Computed values

Compound & Functional & Remark & Reaction energy for dissociation at 0 K [eV] \\
\hline
the gas-phase dissociation MgCp(CF3)⁻ → Mg(CF3)⁻ + Cp & ωB97M-V//ωB97X-D3(BJ) & not checked against measurements & 2.41 \\